First-principles data

Calculations on ZrTeSe [C2/m, #12] with r2SCAN+rVV10 yield a Zr 4d partial density of states at the Fermi level per eV per Zr atom of 0.085, a Te 5s partial density of states at the Fermi level per eV per Te atom of 0.001, a Te 5p partial density of states at the Fermi level per eV per Te atom of 0.016 and a Se 4p partial density of states at the Fermi level per eV per Se atom of 0.013.
With r2SCAN, we obtain for Y2Cr4Si3C3 [C2/c] a calculated energy gap of 0.00 eV.
Calculations on KLuSiS4 [P2_1, #4] with r2SCAN yield an average QTAIM atomic volume of K of 22.1 Å^3, an average QTAIM atomic volume of Lu of 14.1 Å^3, an average QTAIM atomic volume of Si of 5.3 Å^3 and an average QTAIM atomic volume of S of 32.0 Å^3.
With r2SCAN+rVV10, we obtain for C11H9F2NO2 [P-1, #2] a bulk modulus B of 13 GPa.